According to r2SCAN, Ba3PtAu2Sb3 [R32, no. 155] has a calculated density of 8.139 g/cm^3, a ⟨d_NN⟩ of 2.985 Å, an a-axis length of 8.118 Å, a unit cell dimension c of 14.65 Å and an average Sb-site bond length (3 nearest neighbors) of 2.706 Å.

At the r2SCAN level, AuCu2SbS4 [I-42m] (+2% uniaxial strain along [001], other dimensions held) shows a N(E) within ~0.2 eV of E_F of 0.113 states/eV per atom, an energy difference ΔE with respect to the unstrained lattice of 2.391 meV per atom and a uniaxial stress (+ tensile, − compressive) of 1.798 GPa.

According to PBEsol, NbW [Fd-3m, no. 227] (-3% uniaxial strain along [001], other dimensions held) (remark: without LO-TO splitting) has a maximum zone-center phonon frequency (no LO-TO splitting) of 266 cm^-1.

At the vdW-DF3-opt2 level, Ba4N2HBr [R-3m] (+1.5% biaxial strain in the (0001) plane, other dimensions held) shows a calculated min. direct gap of 1.158 eV.

At the rev-vdW-DF2 level, LuSbTe [I4/mmm, no. 139] shows a lowest Γ-point phonon frequency excluding acoustic modes (imaginary reported as negative) of 21.72 cm^-1.

According to HLE17, ordered Hg0.5Zn0.5Se [P-4m2, no. 115] has a calculated bandgap of 0.8 eV.

According to SCAN, Au2ZnSiS4 [I-4, no. 82] (remark: doubtful: it includes the strain energy of another functional's geometry) has an E_f of -0.4 eV per atom.

At the HSE06 level, GeN3Cl [P21/m, no. 11] (on the lattice of PbN3Cl) shows a calculated bandgap of 2.8 eV.

According to HSE06, Y2ZrScP2 [Immm, no. 71] (-1.6% biaxial strain in the (001) plane) has a calculated bandgap of 0.0 eV.

According to r2SCAN+SOC, ordered Cd0.5Hg0.25Zn0.25S [Pmm2, no. 25] has an E_f of -0.7 eV per atom.

According to PBEsol, SrCa2S3 [P-3m1] has a hole eff. mass (directional harmonic avg.) of 0.477 m_0, a VRH shear modulus G of 38.79 GPa, a VRH-averaged elastic modulus E of 95.31 GPa, an elastic constant C11 of 106.8 GPa and an elastic constant C12 of 30.28 GPa.

According to vdW-DF, TaCu [P-6m2, no. 187] (on the lattice of TaAl) has a N(E) within ~0.2 eV of E_F of 0.757 states/eV per atom and an average Fermi velocity of 3.949 10⁵ m/s.

According to r2SCAN, CaBiS2Br [C2/m, no. 12] has a mean atomic volume of 28 Å³/atom.

At the TASK level, Zn3S2Te [I-4m2, no. 119] shows a m_e* of 0.22 m_0.

At the HISS level, CaAuZn2Si [I4mm, no. 107] (-1.2% uniaxial strain along [100]) shows a N(E) within ~0.2 eV of E_F of 0.258 states/eV per atom, an energy difference ΔE with respect to the unstrained lattice of 0.954 meV per atom and a uniaxial stress (+ tensile, − compressive) of -1.470 GPa.

At the HSE06 level, CaVZnF6 [P312, no. 149] (+2.4% biaxial strain in the (0001) plane) shows a calculated bandgap of 2.9 eV.

According to TM, Cu2AlSi [Fm-3m, no. 225] (remark: doubtful) has a N(E) within ~0.2 eV of E_F of 0.483 states/eV per atom and an average Fermi velocity of 8.795 10⁵ m/s.

At the r2SCAN+rVV10+SOC level, Cu2CdSiSeTe3 [Cm] shows a hole eff. mass (directional harmonic avg.) of 0.175 m_0.

According to PBEsol+DMFT, TiFeCoSi [F-43m, no. 216] (+1.5% biaxial strain in the (001) plane) has a largest long-lived d-shell local moment in the paramagnetic state of 0.505 Bohr magnetons, a max. instantaneous d moment of 1.699 Bohr magnetons and a m*/m_band of 1.782.

According to GAM, HfNbTa2Ge2 [Cmcm, no. 63] has a mean atomic volume of 18 Å³/atom.

At the revTPSS level, ordered Nb0.5Ta0.5WSi [Fmm2, no. 42] (remark: doubtful: it includes the strain energy of another functional's geometry) shows an E_f of -0.4 eV per atom.

According to SCAN+rVV10, NaCaCdBi [F-43m, no. 216] has a mean atomic volume of 27 Å³/atom.

According to PBEsol, Ca3Hf2PbO9 [P-3m1, no. 164] has a hole eff. mass (directional harmonic avg.) of 1.404 m_0.

At the PET-MAD-S 1.6 (machine-learned potential) level, LuGaO3 [R32, no. 155] shows an elastic constant C44 of 74.89 GPa, a ν_VRH of 0.314, a longitudinal wave velocity of the polycrystalline aggregate of 5.869 km s⁻¹, a transverse wave speed c_T in a polycrystalline solid of 3.058 km s⁻¹ and a Debye temperature from elastic constants of 450.5 K.

According to WC, chalcopyrite AgGaS2 has a calculated min. direct gap of 1.034 eV. When AgGaS2 (I-42d) is measured, the band gap is 2.73 eV.

According to optB88-vdW, CsCaBrCl2 [P4/mbm, no. 127] (remark: doubtful: it includes the strain energy of another functional's geometry) has a formation energy referenced to the P4/mbm phases of CsCaCl3 and CsCaBr3 of 0.166 meV per atom.

At the PBEsol level, hexagonal Gd2O3 [P-3m1, no. 164] (-3.6% biaxial strain in the (10-10) plane) shows a magnetic moment of 2.8 μ_B/atom.

According to HSE06, ScPd5Al4 [P4/mmm, no. 123] has a calculated bandgap of 0.0 eV.

According to PBEsol, MgMoAu2 [P4/mmm, no. 123] has a bulk elastic modulus of 151 GPa.

According to r2SCAN, Al3BN4 [P-43m, no. 215] (at 6 GPa) has a calculated bandgap of 4.0 eV.

At the PBEsol level, NbAu4 [I4/m, no. 87] shows a N(E) within ~0.2 eV of E_F of 0.927 states/eV per atom, a VRH shear modulus G of 31.93 GPa, a VRH-averaged elastic modulus E of 90.73 GPa, an elastic constant C11 of 223.5 GPa, an elastic constant C12 of 176.1 GPa and an elastic constant C13 of 174.1 GPa.

At the r2SCAN level, K2HOCl [P21/m, no. 11] shows a distance from chlorine to the closest atom in its first coordination shell of 2.913 Å and a longest Cl bond length in the first coordination shell of 3.648 Å.